DFT results

[DFT-r2SCAN] monoclinic samarium(III) molybdate: bulk modulus B = 76 GPa
[DFT-r2SCAN] Ti2Zn2C (titanium zinc carbide) [R-3m]: per-atom electron population of the occupied Ti(3d) states = 2.9, occupied Ti 3d band center relative to the Fermi level = -2.35 eV, per-atom electron population of the occupied Zn(3d) states = 10, occupied Zn 3d band center relative to the Fermi level = -7.52 eV, per-atom electron population of the occupied C(2p) states = 3.3, occupied C 2p band center relative to the Fermi level = -3.69 eV
[DFT-r2SCAN] Mg4InSn4 intermetallic [I4/m]: interband contribution to ε_2 at 3 eV = 9.0, interband contribution to ε_2 at 5 eV = 1.7
[DFT-r2SCAN] LaCo2As2 (lanthanum cobalt arsenide) [P4/nmm]: ε_1 at 633 nm = 4.1, imaginary part of the dielectric constant at a wavelength of 633 nm = 14
[DFT-HSE06] TlFe2Cl6 (thallium iron chloride) [C2]: calculated band gap E_g = 1.8 eV
[DFT-r2SCAN] Ca3Pd7Ga2 intermetallic [R-3m]: width of the energy range where the principal components of Re ε differ in sign = 0.00 eV, average imaginary part of the interband relative permittivity (800–2500 nm) = 44
[DFT-HSE06] ErPtF7 (erbium platinum fluoride) [P2_1/c] (remark: 4f levels left out): calculated minimum vertical gap between the valence and conduction bands = 4.60 eV, calculated band-gap energy (incl. SOC) = 4.41 eV, calculated lowest direct energy gap with spin–orbit effects = 4.41 eV
[r2SCAN with spin–orbit coupling] sodium hexathiohypodiphosphate [C2/m]: valence-band spin splitting Δ_v = 0.00 meV, valence-band spin-splitting constant = 0.00 eV Å, magnitude of the conduction-band spin splitting = 0.00 meV, conduction-band spin-splitting coefficient α = 0.00 eV Å
[DFT-r2SCAN] L12 Pd3Sn: average volume of palladium atoms by Bader partitioning = 16.2 Å^3, average volume of tin atoms by Bader partitioning = 15.5 Å^3
[r2SCAN+rVV10] C26H22N2O10S2 [P-1]: V/N = 10 Å^3/atom
[DFT-r2SCAN] Sr2Ga3Si2 [C2/m]: main component V_zz of the EFG tensor at Sr = -1.14 ×10²¹ V/m², electric field gradient asymmetry η at the strontium nucleus = 0.51, Sr quadrupolar coupling constant C_Q (absolute value) = 8.43 MHz, highest zero-field quadrupole resonance frequency of the Sr nuclei = 1.37 MHz, main component V_zz of the EFG tensor at Si = 1.51 ×10²¹ V/m², electric field gradient asymmetry η at the silicon nucleus = 0.08
[DFT-r2SCAN] SrCrSeO6 [C2]: conduction-band effective mass = 23.00 m₀
[r2SCAN+U] Li12Mo5O17 (lithium molybdenum oxide) [P-1]: Bader partial charge averaged over Li sites = 0.90 e, Bader partial charge averaged over Mo sites = 2.39 e, Bader partial charge averaged over O sites = -1.34 e
[DFT-r2SCAN] Ba3Au [Pnma]: average volume of barium atoms by Bader partitioning = 47.4 Å^3, average volume of gold atoms by Bader partitioning = 51.5 Å^3
[DFT-r2SCAN] BaIrIn3 intermetallic [Pnma]: calculated band gap E_g = 0.0 eV
[DFT-r2SCAN] Au2Bi [I4/mmm]: per-atom electron population of the occupied Au(5d) states = 9.7, occupied Au 5d band center relative to the Fermi level = -4.38 eV, per-atom electron population of the occupied Bi(6s) states = 2.0, occupied Bi 6s band center relative to the Fermi level = -10.97 eV, per-atom electron population of the occupied Bi(6p) states = 3.2, occupied Bi 6p band center relative to the Fermi level = -3.73 eV